DFT results

1. indium phosphide [F-43m, No. 216], ordered substitutional alloy with Sn occupying 1/8 of the In sites, electrically neutral F-43m cell of In7SnP8, tensile test along [111], fully relaxed apart from the imposed strain: r2SCAN distance between the In-P neighbours that the load stretches most (at 0% tensile strain) 2.571 Å, distance between the In-P neighbours that the load stretches most (at 1% tensile strain) 2.582 Å, distance between the In-P neighbours that the load stretches most (at 2.5% tensile strain) 2.602 Å, distance between the In-P neighbours that the load stretches most (at 5% tensile strain) 2.642 Å, distance between the In-P neighbours that the load stretches most (at 7.5% tensile strain) 2.690 Å, distance between the In-P neighbours that the load stretches most (at 10% tensile strain) 2.748 Å